First-principles data

r²SCAN+rVV10 predicts that RbPaSe3 [Pnma] has a mass density of 5.71 g/cm³, a ΔE vs. competing phases of -21 meV per atom and an E_coh per atom of 4.75 eV/atom. PBE gives HoAuSi [P63mc] a V/N of 20.4 Å³/atom. PBE predicts that LiMg2Tl [Fm-3m] has a mass density of 5.03 g/cm³, a ΔE vs. competing phases of 17 meV per atom, an E_coh per atom of 1.76 eV/atom and a density of states at the Fermi level of 0.307 per eV per atom. r²SCAN+rVV10 gives ordered In0.5Ga0.5As [I-42d] a formation energy from the elements of -0.39 eV/atom.